With r2SCAN with semicore states, we obtain for an O atom (bonded to 1 In and 2 Ga at 1.85 to 2.11 Å) in amorphous InGaZnO_x (In/Ga/Zn molar ratio 2/3/1) (no defects, quench #5) (remark: such values missed their lab check; a learned potential made the glass) a ¹⁷O NMR quadrupolar coupling parameter C_Q of -2.81 MHz. Calculations on an O atom (bonded to 1 In and 2 Ga at 1.84 to 2.09 Å) in a-In-Ga-O (cation ratio In:Ga = 1:5) (no defects, quench #6) with r2SCAN with semicore states (remark: such values missed their lab check; a learned potential made the glass) yield a ¹⁷O NMR quadrupolar coupling parameter C_Q of 5.84 MHz. Calculations on an O atom (bonded to 2 Ga and 1 Zn at 1.82 to 1.89 Å) in a-Ga-Zn-O (cation ratio Ga:Zn = 2:1) (no defects, quench #4) with LAK on r2SCAN geometries (remark: such values missed their lab check; a learned potential made the glass) yield a ¹⁷O NMR quadrupolar coupling parameter C_Q of 5.31 MHz. With LAK on r2SCAN geometries, we obtain for an O atom (bonded to 3 In and 1 Zn; to 2 In and 2 Zn without the defect; 2.80 Å from the defect) at an O vacancy holding one H (charge -1; as H on metal; the missing O was bonded to 2 In and 2 Zn; nearest metals Zn at 1.8 Å, In at 1.8 Å, Zn at 2.3 Å, In at 2.3 Å and Zn at 3.3 Å) in a-In-Zn-O (cation ratio In:Zn = 2:1) (remark: such values missed their lab check; a learned potential made the glass; the structure isn't a minimum in HSE06; it may ionize in a larger cell; metals trap two of the electrons, and in HSE06 such forms are almost never as stable as charge +1) a ¹⁷O NMR quadrupolar coupling parameter C_Q of 3.03 MHz. With r2SCAN with semicore states, we obtain for an O atom (bonded to 2 In and 1 Ga at 1.83 to 2.28 Å) in amorphous InGaZnO_x (In/Ga/Zn molar ratio 3/2/1) (no defects, quench #7) (remark: such values missed their lab check; a learned potential made the glass) a ¹⁷O NMR quadrupolar coupling parameter C_Q of -3.73 MHz. With r2SCAN meta-GGA, we obtain for an O atom (bonded to 3 Ga; 2.61 Å from the defect) (the higher in coupling of 2 such) at an O vacancy holding two H (charge +2; as one H on metal and a hydroxyl; the missing O was bonded to 3 Ga; nearest metals Ga at 1.9 Å, Ga at 2.0 Å, Ga at 2.1 Å, Zn at 3.0 Å and Ga at 3.1 Å) in a-Ga-Zn-O (cation ratio Ga:Zn = 5:1) (remark: such values missed their lab check; a learned potential made the glass) a ¹⁷O NMR quadrupolar coupling parameter C_Q of 5.98 MHz and a ηQ of 0.49. With LAK on r2SCAN geometries, we obtain for an O atom (bonded to 4 In; 3.57 Å from the defect) at an O vacancy holding one H (charge +1; as H on metal; the missing O was bonded to 2 In and 2 Ga; nearest metals Ga at 1.8 Å, In at 2.2 Å, Ga at 2.3 Å, In at 2.4 Å and Ga at 3.4 Å) in amorphous In-Ga oxide (In:Ga = 2:1) (remark: such values missed their lab check; a learned potential made the glass; the structure isn't a minimum in HSE06) a ¹⁷O NMR quadrupolar coupling parameter C_Q of -2.62 MHz.